DFT results

formula  symmetry  case  method  result
intermetallic TiRh3In2  P4/mmm  Nb atom occupying a Ti lattice site, 1 out of 4  SCAN+rVV10  density of states within about 0.4 eV of the Fermi level 0.557 states/eV per atom
La2ZnTiO6  P21/c  (010) surface, 11.2 Å film  HSE  mean distance to the nearest neighbour 2.023 Å; distance between the film's outermost nuclei 10.38 Å; shortest distance between two atoms 1.811 Å
MoNbS2Se2  Imm2  neutral vacant Se site (next to 3 Mo), calculated in a cell of 24 atoms  r²SCAN+rVV10  mean outward shift of the defect site's first shell of neighbours -0.026 Å; largest shift of a host atom 0.063 Å
vanadium nickel germanide VNiGe  Pnma  (001) face, t_film = 10.5 Å  LDA (VWN)  density of states within about 0.2 eV of the Fermi level 0.875 states/eV per atom
intermetallic Co4Pd3Mn2  C2/m  -  PBEsol+DMFT  largest lasting moment of a d shell in the paramagnet 3.640 μB; largest instantaneous moment of a d shell 3.784 μB
scandium zinc aluminum silicide Sc3ZnAl3Si2  P-62m  Au atom occupying a Zn lattice site, 25% Au substitution  r²SCAN  density of states within about 0.4 eV of the Fermi level 0.465 states/eV per atom
scandium indium nitride Sc3InN4  Cmmm  neutral antisite In on the Sc sublattice (site 3 of 3), 32-atom supercell, referenced to the pure elements  SevenNet-l3i5 (machine-learned potential)  formation energy 4.4 eV
BeSr3N2O  P4/mmm  Li atom occupying a Be lattice site, 1 out of 4  r²SCAN+rVV10  substitution energy 2.9 eV